First-principles data

Q: What does DFT-r2SCAN give for Y2PtIn3 (Pmm2)?
A: The R at λ = 450 nm is 50 %, the R at λ = 550 nm is 53 %, the R at λ = 633 nm is 58 % and the R at λ = 650 nm is 57 %.

Task: estimate the DFT-r2SCAN result for Sr3Ga4Sn2 (C2/m).
Answer: R at λ = 450 nm 43 %, R at λ = 550 nm 50 %, R at λ = 633 nm 48 % and R at λ = 650 nm 47 %

Q: What does DFT-r2SCAN give for Ti6GeBi2 (P-62m)?
A: The R at λ = 450 nm is 45 %, the R at λ = 550 nm is 44 %, the R at λ = 633 nm is 52 % and the R at λ = 650 nm is 54 %.

Q: What does DFT-r2SCAN give for Sr2Ag4In3Al (P-4m2)?
A: The R at λ = 450 nm is 57 %, the R at λ = 550 nm is 76 %, the R at λ = 633 nm is 78 % and the R at λ = 650 nm is 78 %.

Q: What does DFT-r2SCAN give for Cu5Si (P4/mmm)?
A: The R at λ = 450 nm is 63 %, the R at λ = 550 nm is 68 %, the R at λ = 633 nm is 70 % and the R at λ = 650 nm is 71 %.

Task: estimate the DFT-r2SCAN result for Y2Mg3Rh2 (C2/m).
Answer: R at λ = 450 nm 53 %, R at λ = 550 nm 54 %, R at λ = 633 nm 56 % and R at λ = 650 nm 57 %

Q: What does DFT-r2SCAN give for Zr6CN (P-31c)?
A: The R at λ = 450 nm is 47 %, the R at λ = 550 nm is 55 %, the R at λ = 633 nm is 53 % and the R at λ = 650 nm is 52 %.

Q: What does DFT-r2SCAN give for CuNiSe3 (C2/m)?
A: The R at λ = 450 nm is 57 %, the R at λ = 550 nm is 60 %, the R at λ = 633 nm is 61 % and the R at λ = 650 nm is 61 %.

Task: estimate the r²SCAN+rVV10 result for Sr2RhAs2 (C2/m).
Answer: R at λ = 450 nm 32 %, R at λ = 550 nm 34 %, R at λ = 633 nm 38 % and R at λ = 650 nm 40 %

Task: estimate the DFT-r2SCAN result for Zr4MoZn3 (P4/mmm).
Answer: R at λ = 450 nm 52 %, R at λ = 550 nm 51 %, R at λ = 633 nm 51 % and R at λ = 650 nm 51 %

Task: estimate the DFT-r2SCAN result for LaRu2B2 (I4/mmm).
Answer: R at λ = 450 nm 39 %, R at λ = 550 nm 41 %, R at λ = 633 nm 42 % and R at λ = 650 nm 42 %

Q: What does DFT-r2SCAN give for Hf3TaGa2 (Fmm2)?
A: The R at λ = 450 nm is 48 %, the R at λ = 550 nm is 46 %, the R at λ = 633 nm is 48 % and the R at λ = 650 nm is 49 %.

Q: What does DFT-r2SCAN give for Sc2Ru3Sn5 (I-43m)?
A: The R at λ = 450 nm is 49 %, the R at λ = 550 nm is 52 %, the R at λ = 633 nm is 47 % and the R at λ = 650 nm is 48 %.

Task: estimate the DFT-r2SCAN result for Ca4Pt2Au (R-3m).
Answer: R at λ = 450 nm 42 %, R at λ = 550 nm 43 %, R at λ = 633 nm 45 % and R at λ = 650 nm 49 %

Q: What does DFT-r2SCAN give for Ti4Ir5Zn (P4/mmm)?
A: The R at λ = 450 nm is 53 %, the R at λ = 550 nm is 52 %, the R at λ = 633 nm is 56 % and the R at λ = 650 nm is 56 %.

Q: What does DFT-r2SCAN give for Ca3Mg2In3 (Immm)?
A: The R at λ = 450 nm is 61 %, the R at λ = 550 nm is 65 %, the R at λ = 633 nm is 63 % and the R at λ = 650 nm is 62 %.

Task: estimate the DFT-r2SCAN result for Nb4SnC2N (P-6m2).
Answer: R at λ = 450 nm 48 %, R at λ = 550 nm 51 %, R at λ = 633 nm 52 % and R at λ = 650 nm 52 %

Q: What does DFT-r2SCAN give for Na5Sn2 (R-3m)?
A: The R at λ = 450 nm is 60 %, the R at λ = 550 nm is 49 %, the R at λ = 633 nm is 39 % and the R at λ = 650 nm is 38 %.

Q: What does DFT-r2SCAN give for Hf2Ni2Ga (Cmmm)?
A: The R at λ = 450 nm is 46 %, the R at λ = 550 nm is 50 %, the R at λ = 633 nm is 53 % and the R at λ = 650 nm is 53 %.

Task: estimate the DFT-r2SCAN result for Co2Rh3 (C2/m).
Answer: R at λ = 450 nm 68 %, R at λ = 550 nm 73 %, R at λ = 633 nm 75 % and R at λ = 650 nm 75 %

Q: What does r²SCAN+rVV10 give for Sn2SbSe6 (C2/m)?
A: The R at λ = 450 nm is 34 %, the R at λ = 550 nm is 30 %, the R at λ = 633 nm is 27 % and the R at λ = 650 nm is 27 %.

Task: estimate the DFT-r2SCAN result for Ag6Zn (R-3m).
Answer: R at λ = 450 nm 92 %, R at λ = 550 nm 95 %, R at λ = 633 nm 96 % and R at λ = 650 nm 96 %

Task: estimate the DFT-r2SCAN result for Mg2Ni (I4/mmm).
Answer: R at λ = 450 nm 59 %, R at λ = 550 nm 58 %, R at λ = 633 nm 56 % and R at λ = 650 nm 56 %

Q: What does DFT-r2SCAN give for Sc5HfN4 (C2/m)?
A: The R at λ = 450 nm is 27 %, the R at λ = 550 nm is 46 %, the R at λ = 633 nm is 50 % and the R at λ = 650 nm is 51 %.

Q: What does DFT-r2SCAN give for MgAg3Sn (Cmcm)?
A: The R at λ = 450 nm is 64 %, the R at λ = 550 nm is 65 %, the R at λ = 633 nm is 67 % and the R at λ = 650 nm is 68 %.

Q: What does DFT-r2SCAN give for Sr2RhPt3In4 (P-4m2)?
A: The R at λ = 450 nm is 53 %, the R at λ = 550 nm is 62 %, the R at λ = 633 nm is 64 % and the R at λ = 650 nm is 64 %.

Task: estimate the DFT-r2SCAN result for MoNiPd (Imm2).
Answer: R at λ = 450 nm 67 %, R at λ = 550 nm 63 %, R at λ = 633 nm 60 % and R at λ = 650 nm 60 %

Q: What does DFT-r2SCAN give for Ni9Cu2Zn (P4/mmm)?
A: The R at λ = 450 nm is 59 %, the R at λ = 550 nm is 64 %, the R at λ = 633 nm is 67 % and the R at λ = 650 nm is 67 %.

Q: What does DFT-r2SCAN give for Sr4PdCu3 (Pmm2)?
A: The R at λ = 450 nm is 43 %, the R at λ = 550 nm is 56 %, the R at λ = 633 nm is 60 % and the R at λ = 650 nm is 60 %.

Task: estimate the DFT-r2SCAN result for EuPd2Al3 (P6/mmm).
Answer: R at λ = 450 nm 49 %, R at λ = 550 nm 57 %, R at λ = 633 nm 63 % and R at λ = 650 nm 65 %

Task: estimate the DFT-r2SCAN result for Sc3P (Pnma).
Answer: R at λ = 450 nm 38 %, R at λ = 550 nm 44 %, R at λ = 633 nm 50 % and R at λ = 650 nm 50 %

Q: What does DFT-r2SCAN give for Ba4SrAu5 (P4/mmm)?
A: The R at λ = 450 nm is 20 %, the R at λ = 550 nm is 37 %, the R at λ = 633 nm is 45 % and the R at λ = 650 nm is 47 %.